Simulation summary

| formula | space group | functional | largest coupling of a longitudinal thickness vibration [%] | largest longitudinal piezoelectric strain coefficient [pC/N] | largest longitudinal piezoelectric stress coefficient [C/m²] | largest transverse coefficient e31,f of a clamped film [C/m²] | largest longitudinal piezoelectric voltage coefficient [mV m/N] | largest harvesting figure e31,f²/ε [GPa] |
|---|---|---|---|---|---|---|---|---|
| LaAlN2 | P3121 | r²SCAN | 1.3 | 4.8 | 0.77 | 1.17 | 27.3 | 8.1 |
| SiO2 | Cc, monoclinic | r²SCAN | 1.1 | 2.4 | 0.15 | 0.13 | 69.3 | 0.5 |